Computed values

crystal & space group & method & remark & result \\
\hline
Hf2TiNbN4 & No. 119 & r²SCAN & the magnetic order is undecided & largest atomic moment 0.29 μB; magnetisation 0.00 T; size of the spin polarisation at Fermi level 0.00 %; lead of parallel spins over the best other order -2.1 meV per magnetic atom \\
Ta2CoNi4 & No. 12 & r²SCAN & - & largest atomic moment 1.37 μB; magnetisation 0.00 T; size of the spin polarisation at Fermi level 0.00 %; lead of parallel spins over the best other order -11 meV per magnetic atom \\
YB & No. 166 & r2SCAN+rVV10 & the magnetic order is undecided & largest atomic moment 0.23 μB; magnetisation 0.04 T; size of the spin polarisation at Fermi level 7 % \\
AgPb2Ni2V3O12 & No. 142 & r2SCAN+U & the magnetic order is undecided & largest atomic moment 1.71 μB; magnetisation 0.18 T; lead of parallel spins over the best other order 0.0 meV per magnetic atom \\